Calculated properties

anion dissociation (GaH₂Cl⁻ → GaH₂⁻ + Cl, gas phase) by ωB97M-V//ωB97X-D3(BJ) (remark: not checked against measurements) => D(0 K) 4.07 eV
gas-phase dissociation Ga(OAc)3⁺ (rearranged) → Ga(OAc)2⁺ + OAc by ωB97M-V//ωB97X-D3(BJ) (remark: not checked against measurements) => D(0 K) 1.54 eV
gas-phase dissociation TeMe(SiH3)⁺ → Te(SiH3) + CH3⁺ by ωB97M-V//ωB97X-D3(BJ) (remark: not checked against measurements) => D(0 K) 3.92 eV
gas-phase dissociation NiI(NH2)⁺ (rearranged) → NiI⁺ + NH2 by ωB97M-V//ωB97X-D3(BJ) (remark: not checked against measurements; a ground state's spin is unsure) => D(0 K) 2.38 eV
gas-phase dissociation Nb(NMe2)4⁻ → Nb(NMe2)3 + NMe2⁻ by ωB97M-V//ωB97X-D3(BJ) (remark: not checked against measurements; a ground state's spin is unsure; the ion is at best metastable) => D(0 K) 2.86 eV
the gas-phase dissociation SnS⁻ → Sn + S⁻ by ωB97M-V//ωB97X-D3(BJ) (remark: not checked against measurements; an atom's spin-orbit lowering may be too small) => D(0 K) 3.61 eV
H⁻ formation from gas-phase IrHF₃⁻ by neutral loss of IrF₃ by ωB97M-V//ωB97X-D3(BJ) (remark: not checked against measurements) => D(0 K) 5.48 eV
gas-phase dissociation MoO2(NMe2)2⁺ → MoO2(NMe2)⁺ + NMe2 by ωB97M-V//ωB97X-D3(BJ) (remark: not checked against measurements) => D(0 K) 3.38 eV